Computed values

Task: estimate the r2SCAN+rVV10 result for a film of PtSn(101̄1) on GaSb(100) (remark: this method failed a lab check: work of separation).
Answer: work of separation 1.88 J/m²

Q: What does r2SCAN+rVV10 with HSE06 band edges give for SrNb₂O₆(010) on CaF₂(110)?
A: The valence offset (film less substrate) is 2.00 eV and the conduction offset (film less substrate) is -2.98 eV.

Task: estimate the DFT (r2SCAN) result for Ti5Zn2C3 in R-3m.
Answer: bulk modulus 145 GPa

Task: estimate the r2SCAN+rVV10 result for a film of Sn(110) on Ti₃SiC₂(0001).
Answer: work of separation 3.14 J/m², shortest distance across 2.77 Å and contact potential -0.288 eV

Q: What does r2SCAN+rVV10 give for a film of TaIr₃(110) on Bi₂O₂Se(103) (remark: this method failed a lab check: work of separation)?
A: The work of separation is 2.39 J/m².

Task: estimate the r2SCAN+rVV10 result for a film of Cu(111) on LaNbO₄(010).
Answer: shortest distance across 2.07 Å and interface dipole 1.19 eV

Task: estimate the r2SCAN+rVV10 with HSE06 band edges result for Ca(111) on CaF2(111) (fluorite structure).
Answer: electron barrier 1.69 eV

Task: estimate the a dielectric-dependent hybrid + SOC result for the interface of β-Al₁.₅In₀.₅O₃ with β-AlIn₀.₂₅Ga₀.₇₅O₃ (substrate: β-AlIn₀.₂₅Ga₀.₇₅O₃(001)).
Answer: electron barrier from the first layer into the second -0.236 eV, theoretical first layer's gap 6.13 eV and theoretical second layer's gap 5.75 eV

Task: estimate the r2SCAN with hybrid band edges result for amorphous Al0.9B0.1O1.5 on GaN (remark: a learned potential made the glass; this method failed a lab check: barrier for electrons).
Answer: electron barrier 2.65 eV

Task: estimate the r2SCAN+rVV10 result for a film of Co₂FeGa(110) on ZnSiAs₂(110) (remark: this method failed a lab check: work of separation).
Answer: work of separation 2.21 J/m²

Task: estimate the r2SCAN+rVV10 result for a film of Na(100) on GaP(110) (remark: this method failed a lab check: work of separation).
Answer: work of separation 0.896 J/m²

Task: estimate the hybrid DFT (HSE06) result for Mg₂Si₂AsP₃ in C2.
Answer: complexity factor of the electrons in HSE06 1, electron mass in HSE06, in the lightest direction 0.33 mₑ, electron mass in HSE06, in the heaviest direction 0.38 mₑ, least vertical distance from the electrons' band to the next, near its edge, in HSE06 1.12 eV, assured complexity factor of the electrons in HSE06 1 and assured density-of-states mass of the electrons in HSE06 0.34 mₑ